First-principles data

Crystal; System; Method; Remark; Result
In-Ga-Zn oxide (amorphous, 2:3:1 metal atomic ratio); "O atom (bonded to 1 In and 2 Ga; 3.81 Å from the defect) at interstitial H (charge +1; as a hydroxyl; nearest metals Ga at 2.3 Å, Zn at 2.5 Å, In at 2.6 Å, Ga at 3.0 Å and In at 3.2 Å)"; HSE06 on r²SCAN geometries; "such values missed their lab check; a learned potential made the glass"; electric quadrupole coupling constant C_Q of the O-17 nucleus 5.65 MHz
amorphous indium gallium oxide with an atomic In:Ga ratio of 1:2; O atom (bonded to 2 In and 1 Ga at 1.82 to 2.21 Å), quenched structure 8, no defects; r2SCAN meta-GGA; "such values missed their lab check; a learned potential made the glass"; "electric quadrupole coupling constant C_Q of the O-17 nucleus 5.27 MHz; EFG asymmetry parameter η 0.48"
In-Ga-Zn oxide (amorphous, 3:2:1 metal atomic ratio); "O atom (bonded to 2 In and 2 Ga; 2.94 Å from the defect) at an O vacancy (charge 0; the missing O was bonded to 1 In, 1 Ga and 1 Zn; nearest metals Zn at 2.1 Å, In at 2.3 Å, Ga at 2.5 Å, Ga at 2.6 Å and Zn at 3.2 Å)"; LAK on r²SCAN geometries; "such values missed their lab check; a learned potential made the glass"; electric quadrupole coupling constant C_Q of the O-17 nucleus 3.62 MHz
amorphous indium gallium oxide with an atomic In:Ga ratio of 2:1; "O atom (bonded to 3 In and 1 Ga; 3.90 Å from the defect) at interstitial H (charge -1; as a hydroxyl; nearest metals In at 2.6 Å, In at 2.6 Å, In at 2.8 Å, In at 2.9 Å and In at 3.3 Å)"; LAK on r²SCAN geometries; "such values missed their lab check; a learned potential made the glass; metals trap two of the electrons, and in HSE06 such forms are almost never as stable as charge +1"; electric quadrupole coupling constant C_Q of the O-17 nucleus -0.88 MHz
amorphous Ga-Zn oxide (Ga:Zn = 1:1); O atom (bonded to 1 Ga and 3 Zn at 1.94 to 2.01 Å), defect-free, quenched sample 7; r2SCAN meta-GGA; "such values missed their lab check; a learned potential made the glass"; "electric quadrupole coupling constant C_Q of the O-17 nucleus -2.56 MHz; EFG asymmetry parameter η 0.74"
amorphous gallium zinc oxide with an atomic Ga:Zn ratio of 5:1; O atom (bonded to 3 Ga at 1.88 to 2.00 Å), quenched structure 8, no defects; HSE06 on r²SCAN geometries; "such values missed their lab check; a learned potential made the glass"; electric quadrupole coupling constant C_Q of the O-17 nucleus 5.02 MHz
amorphous In-Ga oxide (In:Ga = 1:5); "O atom (neighbours Ga at 1.84 Å (which has 4 O), Ga at 1.89 Å (4 O), Ga at 2.24 Å (5 O); 3.41 Å from the defect) at an O vacancy holding one H (charge +1; as H on metal; the missing O was bonded to 3 Ga; nearest metals Ga at 1.8 Å, Ga at 2.0 Å, Ga at 2.1 Å, Ga at 3.1 Å and Ga at 3.6 Å)"; LAK on r²SCAN geometries; "such values missed their lab check; a learned potential made the glass"; "electric quadrupole coupling constant C_Q of the O-17 nucleus 5.30 MHz; EFG asymmetry parameter η 0.87"
In-Ga-Zn oxide (amorphous, 1:4:1 metal atomic ratio); "O atom (bonded to 3 Ga; to 3 Ga and 1 Zn without the defect; 2.40 Å from the defect) at an O vacancy (charge +2; the missing O was bonded to 3 Ga; nearest metals Ga at 1.6 Å, Ga at 2.3 Å, Ga at 3.0 Å, Ga at 3.2 Å and Ga at 3.3 Å)"; r2SCAN meta-GGA; "such values missed their lab check; a learned potential made the glass; includes a lasting rearrangement of the glass"; "electric quadrupole coupling constant C_Q of the O-17 nucleus 5.95 MHz; EFG asymmetry parameter η 0.46"